Calculated properties

PBEsol gives IrB(100) surface (space group P4/nmm, no. 129) (4.3 Å thick film) (remark: doubtful) a density of states N(E) averaged over approximately EF ± 0.2 eV of 0.560 states/eV per atom. PBEsol predicts that Y5NiAu4(101) surface (space group P4/mmm, no. 123) (13.8 Å thick film) has a density of states N(E) averaged over approximately EF ± 0.2 eV of 0.707 states/eV per atom. HSE06 gives the (110) surface of CuGaGe (space group F-43m) (8.2 Å film) a density of states N(E) averaged over approximately EF ± 0.2 eV of 0.226 states/eV per atom. r2SCAN gives MnFe2PdNi2(110) surface (space group P4/mmm, no. 123) (7.4 Å thick film) a density of states N(E) averaged over approximately EF ± 0.2 eV of 0.631 states/eV per atom, a spin polarization near the Fermi level of -50.54 % and a max. atomic spin moment ms of 4.158 Bohr magnetons.